Simulation summary

| formula | space group | case | functional | mass density [g/cm³] | cohesive energy (E_coh) [eV atom⁻¹] | experimental value |
|---|---|---|---|---|---|---|
| dirhodium trisulfide | Pbcn | NM calculation | PBE | 6.30 | 4.62 | Rh2S3 (Pbcn): cohesive energy = 4.61 eV per atom; Rh2S3 (orthorhombic, Pbcn): density = 6.4 g/cm³ |